First-principles data

- Ti₅PdSb₂ (No. 15): DFT (PBEsol) D(E) averaged from about 0.4 eV below to about 0.4 eV above EF 1.203 states/eV per atom
- Ca4Ru2CoIrSn8 (Cm): BEEF-vdW D(E) averaged from about 0.4 eV below to about 0.4 eV above EF 0.527 states/eV per atom
- ordered Sr₀.₂₅Ca₀.₇₅Pt₂ (No. 8), La on the Ca site (next to 1 Ca, 12 Pt and 3 Sr), 1-in-9 replacement: DFT (PBEsol) D(E) averaged from about 0.4 eV below to about 0.4 eV above EF 0.582 states/eV per atom
- TiMo₂TaSi₄ (No. 25), W on the Mo site (next to 2 Mo, 6 Si and 4 Ta), 1-in-8 replacement: rev-vdW-DF2 D(E) averaged from about 0.4 eV below to about 0.4 eV above EF 0.498 states/eV per atom
- Mg₂Ga (No. 159), Ge on the Ga site (9-fold site), 1-in-18 replacement: hybrid DFT (HSE06) (remark: doubtful: the cells may differ in a second way, such as a distortion that only some of them made, so their differences needn't come from the stated change) D(E) averaged from about 0.4 eV below to about 0.4 eV above EF 0.259 states/eV per atom
- Zr₂Nb₂Ru (No. 160): DFT (r2SCAN) D(E) averaged from about 0.4 eV below to about 0.4 eV above EF 0.965 states/eV per atom, mixing energy relative to Zr₄Ru and Nb₄Ru in the R-3m structure 84.82 meV atom⁻¹
- V₃B₂ (No. 127), Au on the vanadium site (12-fold site), 1-in-18 replacement: hybrid DFT (HSE06) D(E) averaged from about 0.4 eV below to about 0.4 eV above EF 0.293 states/eV per atom
- Hf₅Pt₃ (No. 140): DFT (r2SCAN) D(E) averaged from about 0.4 eV below to about 0.4 eV above EF 0.956 states/eV per atom
- BaCuAlSi₂ (No. 119): DFT (PBEsol) D(E) averaged from about 0.4 eV below to about 0.4 eV above EF 0.260 states/eV per atom
- Hf2Ti3Rh (R-3m), neutral Hf-on-Rh antisite, 24-atom cell: DFT (PBEsol) D(E) averaged from about 0.4 eV below to about 0.4 eV above EF 1.223 states/eV per atom
- ScFe2SnO6 (R3): DFT (r2SCAN) (remark: doubtful: the run may have ended in a false, metastable or unconverged electronic or spin state) D(E) averaged from about 0.4 eV below to about 0.4 eV above EF 0.433 states/eV per atom, spin polarization around the Fermi energy -33.63 %, highest spin moment of any atom 3.793 Bohr magnetons
- Ti₂AlC MAX phase (No. 194), Pb on the Al site, doped with 5.56% lead: TM D(E) averaged from about 0.4 eV below to about 0.4 eV above EF 0.392 states/eV per atom
- Sr₂Pt₄CuAl₃ (No. 115), Ga on the Al site (4-fold site), 1-in-12 replacement: r2SCAN+rVV10+SOC D(E) averaged from about 0.4 eV below to about 0.4 eV above EF 0.429 states/eV per atom
- Y₂BiO₂ (No. 139), Ga on the Bi site, 1-in-5 replacement: hybrid DFT (HSE06) D(E) averaged from about 0.4 eV below to about 0.4 eV above EF 0.152 states/eV per atom
- MgHfPd2 (P63/mmc), neutral Pd-on-Mg antisite, 32-atom cell: DFT (r2SCAN) D(E) averaged from about 0.4 eV below to about 0.4 eV above EF 0.511 states/eV per atom
- NiCuSn₂ (No. 51), neutral Ni monovacancy, supercell size: 32 atoms: DFT (PBEsol) D(E) averaged from about 0.4 eV below to about 0.4 eV above EF 0.486 states/eV per atom
- BaSrRhO3 (C2/m): DFT (r2SCAN) D(E) averaged from about 0.4 eV below to about 0.4 eV above EF 0.369 states/eV per atom
- Sc₆Zn₆SnSi₂ (No. 12): WC D(E) averaged from about 0.4 eV below to about 0.4 eV above EF 0.696 states/eV per atom
- InSb-IV (Cmcm): SOGGA D(E) averaged from about 0.4 eV below to about 0.4 eV above EF 0.364 states/eV per atom
- Cu₃AsSe₄ (No. 121), Ru on the Cu site (site 2 of 2), 1-in-12 replacement: DFT (PBEsol) D(E) averaged from about 0.4 eV below to about 0.4 eV above EF 0.408 states/eV per atom
- Ta₂Mo₃S₁₀ (No. 8): r2SCAN+SOC D(E) averaged from about 0.4 eV below to about 0.4 eV above EF 0.320 states/eV per atom
- Ba2MgZn3Si4 (P-4m2), In substituting for Zn (4-fold site), 1 in 12: hybrid DFT (HSE06) D(E) averaged from about 0.4 eV below to about 0.4 eV above EF 0.181 states/eV per atom
- Ru₂NiCuAl₂ (No. 99), neutral Ni-on-Al antisite defect (8-fold site), supercell size: 24 atoms: DFT (PBEsol) D(E) averaged from about 0.4 eV below to about 0.4 eV above EF 0.904 states/eV per atom
- ordered Zr₀.₇₅Ti₀.₂₅Pd₃ (No. 164): v2-sregTM D(E) averaged from about 0.4 eV below to about 0.4 eV above EF 0.275 states/eV per atom